Calculated properties

Q: What does r2SCAN give for Mg2AgAu in P4/mmm (remark: doubtful: the cell and its end members may not have kept one structure)?
A: The energy of mixing ΔE_mix (reference states: MgAu and MgAg, both in space group Pm-3m) is -5.903 meV atom⁻¹.